First-principles data

CaMgB8 (Pmn21); SCAN (remark: doubtful: it includes the strain energy of another functional's geometry); energy of mixing from MgB4 and CaB4 in the Pnma structure 21.78 meV/atom